First-principles data

2D heterostructure MoS2/BiTeBr / r2SCAN+rVV10 / interface binding energy 12.8 meV/Å² / interfacial distance 3.37 Å / interfacial dipole step ΔV 0.0213 eV